First-principles data

## RbSrCO3F [P-6m2], -1% biaxial strain in the (10-10) plane
M06-SX results
computed smallest direct gap: 6.213 eV